elemental silicon (Fd-3m, no. 227), interstitial N at the perfect screw dislocation, Burgers vector 1/2⟨110⟩, line along ⟨110⟩, core structure: glide set, reconstructed with a double period, one defect per 15.4 Å of line by r2SCAN meta-GGA (remark: this method missed its lab check) → binding energy to the dislocation (positive if they attract, charge 0) 1.94 eV, binding energy to the dislocation (positive if they attract, charge +1) 1.79 eV, binding energy to the dislocation (positive if they attract, charge -1) 2.00 eV